DFT results

compound; symmetry; system; functional; remark; surface energy σ [J/m2]
UHg2(10-10) surface; P6/mmm, No. 191; film 17.6 angstroms in thickness; r²SCAN; -; 1.01
ScAuZnAl(110) surface; F-43m, No. 216; film 11.4 angstroms in thickness; PBEsol; -; 1.23
Ti2CrAg(110) surface; P4/mmm, No. 123; film 8.5 angstroms in thickness; r²SCAN; -; 2.02
RbHg2InTe4(010) surface; I222, No. 23; film 13.2 angstroms in thickness; rev-vdW-DF2; doubtful: it includes the strain energy of another functional's geometry; 0.19
TaPd8(100) surface; I4/mmm, No. 139; film 8.2 angstroms in thickness; BLYP; doubtful: it includes the strain energy of another functional's geometry; 1.25
Mn3Fe(0001) surface; P63/mmc, No. 194; film 11.7 angstroms in thickness; r²SCAN; -; 2.88
V2CoNiSi2(11-20) surface; R-3m, No. 166; film 3.8 angstroms in thickness; PET-OMat-S (machine-learned potential); -; 1.89
alpha-yttrium sulfide fluoride(100) surface; -; film 20.5 angstroms in thickness; r²SCAN+D3(BJ)+SOC; doubtful: it includes the strain energy of another functional's geometry; 1.11
Mg3Y3RhPd2(10-10) surface; P-62m, No. 189; film 12.6 angstroms in thickness; SevenNet-l3i5 (machine-learned potential); -; 0.75
ScFeC2(100) surface; P4/nmm, No. 129; film 9.9 angstroms in thickness; r²SCAN+rVV10; doubtful: it includes the strain energy of another functional's geometry; 2.20
CaSc4Ga5(110) surface; P4/mmm, No. 123; film 7.1 angstroms in thickness; r²SCAN; -; 1.10
Ti6VRh5; Cmmm; (010) surface, 12.9 Å film; HSE06; doubtful: it includes the strain energy of another functional's geometry; 1.95
Zr3Ta2C5(100) surface; C2/m, No. 12; film 14.0 angstroms in thickness; TM; doubtful: it includes the strain energy of another functional's geometry; 4.40
Cd3HgS2Te2(11-20) surface; P3m1, No. 156; film 10.9 angstroms in thickness; PBEsol; -; 0.18
CaAg3Ga3(010) surface; P21/m, No. 11; film 6.5 angstroms in thickness; HSE12s; doubtful: it includes the strain energy of another functional's geometry; 0.76
HfNbSn; I4/mmm; (001) surface, 15.2 Å film; r²SCAN; -; 1.19
MgRuO4(001) surface; P2/c, No. 13; film 7.6 angstroms in thickness; MACE-MPA-0 (machine-learned potential); -; 0.75
Li2Ba2SbBi; P-6m2; (11-20) surface, 7.4 Å film; LDA; doubtful: it includes the strain energy of another functional's geometry; 0.74
Ta3MoN4(110) surface; P2/m, No. 10; film 7.5 angstroms in thickness; r²SCAN; -; 2.38
Rb2SrSn2Se4(010) surface; C2/m, No. 12; film 8.4 angstroms in thickness; rMS-RPBEl; doubtful: it includes the strain energy of another functional's geometry; 0.19
Ti3NbC2N2(11-20) surface; R3m, No. 160; film 6.1 angstroms in thickness; HSE06; doubtful: it includes the strain energy of another functional's geometry; 3.22
CaYIr2Ga(100) surface; Imm2, No. 44; film 10.1 angstroms in thickness; LDA; doubtful: it includes the strain energy of another functional's geometry; 1.70
LiInS2; Pna21; (100) surface, 13.8 Å film; r²SCAN; -; 0.57
Y5TeSe5(100) surface; C2/m, No. 12; film 12.2 angstroms in thickness; HSE06; doubtful: it includes the strain energy of another functional's geometry; 1.20
Ta5Sb4(001) surface; I4/m, No. 87; film 5.3 angstroms in thickness; HSE06; doubtful: it includes the strain energy of another functional's geometry; 1.65
Ti3Nb2C4(001) surface; C2/m, No. 12; film 6.5 angstroms in thickness; r²SCAN; -; 2.54
V2Ru3Ge2(11-20) surface; R3m, No. 160; film 8.3 angstroms in thickness; HSE06; doubtful: it includes the strain energy of another functional's geometry; 2.44
Pd3Ge4; R-3m; (11-20) surface, 9.8 Å film; MACE-MPA-0 (machine-learned potential); -; 0.82
Ti13Ni2(110) surface; P-1, No. 2; film 8.3 angstroms in thickness; vdW-DF2; doubtful: it includes the strain energy of another functional's geometry; 1.75
MgZn3Se3Te(11-20) surface; P3m1, No. 156; film 10.3 angstroms in thickness; HISS; doubtful: it includes the strain energy of another functional's geometry; 0.33
BaSr2RhO5(010) surface; Immm, No. 71; film 8.9 angstroms in thickness; r²SCAN+D3(BJ)-ATM; -; 1.66
Mg4Au3As(10-10) surface; R-3m, No. 166; film 5.3 angstroms in thickness; r²SCAN; doubtful: it includes the strain energy of another functional's geometry; 0.72